Compound, Symmetry, Case, Method, Remark, Result
HfO2, Pca21, "N on O's site next to Y on Hf's site, charge 0, at a 3-fold site of O, C1 symmetry, local vibrational mode: the only one", r²SCAN, "its lab check passed, but had no case like this; may lie within the host's longitudinal optical band", isotopic shift in harmonic frequency on replacing the defect's ¹⁴N with ¹⁵N -14.8 cm^-1; harmonic wavenumber shift Δν for ¹⁸O-for-¹⁶O substitution at one oxygen atom 1.55 Å from the defect's nitrogen -10.4 cm^-1
gaseous Hf(MeCp)Me(OMe), -, name: methoxo(methyl)(methylcyclopentadienyl)hafnium, binary-encounter-Bethe (BEB) theory on G0W0 levels//ωB97X-D3(BJ), not checked against measurements, maximum of the total ionization cross section σ_ion(E) for electron collisions 29.1 Å²; electron energy at the ionization cross section maximum 70 eV
HfZrO4, "Pc, monoclinic", "complex of a Mg dopant on a Hf site and a Ta dopant on a Hf site, polar orthorhombic phase, Hf and Zr in alternate (001) planes, charge 0, spin 1/2, about C1 symmetry, nucleus: O with 2 Zr at 2.05 to 2.13 Å and 1 Hf at 2.15 Å, 2.8 Å from the atom with the most spin", r2SCAN on HSE06 geometries, in a test radical the isotropic part was over 25% off the all-electron value, "isotropic ¹⁷O hyperfine constant A_iso -5.96 MHz; axial component of the ¹⁷O hyperfine tensor, (A∥ − A_iso)/2 -4.57 MHz"
"amorphous multicomponent oxide with In, Ga and Zn cations in a mole ratio of 2:1:3", -, "O atom (bonded to 4 Zn at 1.94 to 2.17 Å), quenched sample no. 7, free of defects", r2SCAN with semicore states, such values missed their lab check; a learned potential made the glass, ¹⁷O NMR quadrupolar coupling parameter C_Q 3.44 MHz